Computed values

crystal, space group, case, theory, remark, quadrupole coupling eQVzz/h of ¹⁴N [MHz], net spin on the atom (in its Voronoi cell) [electrons]
sinoite (disilicon dinitride oxide), -, "Bi at the Si position (Bi_{Si}), charge -2, spin 1/2, about C1 symmetry, nucleus: N with 2 Si at 1.67 to 1.68 Å and 1 Bi at 2.24 Å, 2.24 Å from the atom with the most spin", r²SCAN on HSE06 geometries, this charge is never the stable one, -2.24, 0.043
gallium mononitride, -, "K at the Ga position (K_{Ga}), charge 0, spin 1, about Cs symmetry, nucleus: N with 4 Ga at 1.92 to 1.96 Å, 2.84 Å from the atom with the most spin, mean of 2 alike", r²SCAN on HSE06 geometries, -, -0.19, 0.046
hexagonal boron nitride, -, "complex formed by a N-on-B antisite and Al at the B position (N_{B}–Al_{B}), at the measured lattice, charge +1, spin 1/2, about C1 symmetry, nucleus: N with 1 N at 1.38 Å and 2 B at 1.46 to 1.48 Å, 1.38 Å from the atom with the most spin", r²SCAN on HSE06 geometries, -, 5.21, 0.096
aluminium nitride, -, "Ir at the Al position (Ir_{Al}), charge -2, spin 1, about C3v symmetry, nucleus: N with 3 Al at 1.82 to 1.83 Å and 1 Ir at 2.25 Å, 2.25 Å from the atom with the most spin, mean of 3 alike", r²SCAN on HSE06 geometries, -, 1.29, 0.094
monoclinic zirconium(IV) oxide, P21/c, "complex formed by Sr at the Zr position and N at the O position (Sr_{Zr}–N_{O}), charge +2, spin 1/2, on the O site with 3 Zr at a mean 2.09 Å, about C1 symmetry, nucleus: N with 2 O at 1.34 to 1.36 Å and 2 Zr at 2.41 to 2.63 Å, part of the defect and with the most spin", r²SCAN on HSE06 geometries, -, 4.98, 0.626
beta-Si3N4, P63/m, "Al on Si's site next to Al on Si's site, charge -1, spin 1/2, about Cs symmetry, nucleus: N with 1 Si at 1.73 Å and 2 Al at 1.87 Å, with the most spin", r²SCAN on HSE06 geometries, -, 4.66, 0.713